Calculated properties

## Mg2InGa4 (P1)
DFT (r2SCAN) results
states at the Fermi level per eV per atom of its element (In 5s): 0.088
states at the Fermi level per eV per atom of its element (In 5p): 0.28
states at the Fermi level per eV per atom of its element (Ga 4s): 0.062
states at the Fermi level per eV per atom of its element (Ga 4p): 0.29

## ZnCaAs2 (P4/nmm)
DFT (r2SCAN) results
states at the Fermi level per eV per atom of its element (Ca 3d): 0.21
states at the Fermi level per eV per atom of its element (Zn 3d): 0.001
states at the Fermi level per eV per atom of its element (As 4s): 0.015
states at the Fermi level per eV per atom of its element (As 4p): 0.21

## Pt6RhFe2 (C2/m)
DFT (r2SCAN) results
states at the Fermi level per eV per atom of its element (Fe 3d): 0.72
states at the Fermi level per eV per atom of its element (Rh 4d): 1.03
states at the Fermi level per eV per atom of its element (Pt 5d): 0.67

## Pd2RhTi3 (Pmmm)
DFT (r2SCAN) results
states at the Fermi level per eV per atom of its element (Ti 3d): 1.23
states at the Fermi level per eV per atom of its element (Rh 4d): 0.33
states at the Fermi level per eV per atom of its element (Pd 4d): 0.23

## LaMgAg4Zn2 (R-3m)
DFT (r2SCAN) results
states at the Fermi level per eV per atom of its element (La 5d): 1.52
states at the Fermi level per eV per atom of its element (La 4f): 0.12
states at the Fermi level per eV per atom of its element (Ag 4d): 0.044
states at the Fermi level per eV per atom of its element (Zn 3d): 0.007

## FeSiP6 (C2/m)
DFT (r2SCAN) results
states at the Fermi level per eV per atom of its element (Fe 3d): 0.046
states at the Fermi level per eV per atom of its element (Si 3p): 0.001
states at the Fermi level per eV per atom of its element (P 3p): 0.017

## Cu8Sb (I4/mmm)
DFT (r2SCAN) results
states at the Fermi level per eV per atom of its element (Cu 3d): 0.10
states at the Fermi level per eV per atom of its element (Sb 5s): 0.066
states at the Fermi level per eV per atom of its element (Sb 5p): 0.51

## BaPdGa (C2/m)
DFT (r2SCAN) results
states at the Fermi level per eV per atom of its element (Ba 5d): 0.40
states at the Fermi level per eV per atom of its element (Pd 4d): 0.18
states at the Fermi level per eV per atom of its element (Ga 4s): 0.047
states at the Fermi level per eV per atom of its element (Ga 4p): 0.79

## PdIr4Ta5 (P4/mmm)
DFT (r2SCAN) results
states at the Fermi level per eV per atom of its element (Ta 5d): 0.88
states at the Fermi level per eV per atom of its element (Ir 5d): 0.36
states at the Fermi level per eV per atom of its element (Pd 4d): 0.23

## Al3RuNb12 (Pmmm)
DFT (r2SCAN) results
states at the Fermi level per eV per atom of its element (Nb 4d): 1.01
states at the Fermi level per eV per atom of its element (Ru 4d): 0.25
states at the Fermi level per eV per atom of its element (Al 3p): 0.24

## Y6Mg23Sb (Fm-3m)
DFT (r2SCAN) results
states at the Fermi level per eV per atom of its element (Y 4d): 1.38
states at the Fermi level per eV per atom of its element (Sb 5s): 0.020
states at the Fermi level per eV per atom of its element (Sb 5p): 0.070

## InSb2Te (C2/m)
r2SCAN+rVV10 results
states at the Fermi level per eV per atom of its element (In 5s): 0.15
states at the Fermi level per eV per atom of its element (In 5p): 0.18
states at the Fermi level per eV per atom of its element (Sb 5s): 0.047
states at the Fermi level per eV per atom of its element (Sb 5p): 0.25
states at the Fermi level per eV per atom of its element (Te 5s): 0.017
states at the Fermi level per eV per atom of its element (Te 5p): 0.45